Computed values

Q: What does LC-ωPBE-D3(BJ)/SMD//B3LYP-D4 give for the HF-mediated cleavage, with H3PO4, of the Si–O bond in the SiO_xN_y cluster Si(NH2)2(OH)–OSiH3 in aqueous solution (extra explicit H2O: 3, etchant: 1 mol/L, preassociated, mechanism: associative) (remark: this method missed its lab check)?
A: The Gibbs energy of the fourth intermediate relative to the separated reactants (adduct, 25 °C) is -76.8 kJ/mol, the Gibbs energy of the fifth intermediate relative to the separated reactants (adduct, 25 °C) is -68.1 kJ/mol, the Gibbs energy of the sixth transition state relative to the separated reactants (Si-O breaks, 25 °C) is -38.1 kJ/mol and the Gibbs energy of the product complex relative to the separated reactants (25 °C) is -74.2 kJ/mol.

Q: What does ωB97M-V/C-PCM//B3LYP-D4 give for Si–N bond cleavage by aqueous HF2⁻ in the silicon nitride cluster model SiF3-NHSiF3 (plus 3 explicit H2O, etchant conc. 1 M, proceeding associatively) (remark: this method missed its lab check; a structure keeps a stray imaginary mode)?
A: The Gibbs energy of the fourth intermediate relative to the separated reactants (adduct, 25 °C) is -48.9 kJ/mol.

Q: What does ωB97M-V/SMD//B3LYP-D4 give for the aqueous cleavage of the Ti-N bond of Ti(NH2)3-NHTi(NH2)3 (a cluster model of a nitrogen-rich nitride of Ti) by HO2⁻ (keeping its O-O bond) (plus 3 explicit H2O, etchant conc. 1 M, route beginning with attachment of the incoming group to the metal) (remark: this method missed its lab check; includes the metal's uptake of water; the metal may hold too few waters; forms with a further bridge, which can be much lower, were left out)?
A: The Gibbs energy of the fourth intermediate relative to the separated reactants (with the bond whole and a new group other than water on the metal, 25 °C) is -413.2 kJ/mol, the Gibbs energy of the fourth transition state relative to the separated reactants (Ti-N breaks, 25 °C) is -367.3 kJ/mol and the Gibbs energy of the product complex relative to the separated reactants (25 °C) is -396.3 kJ/mol.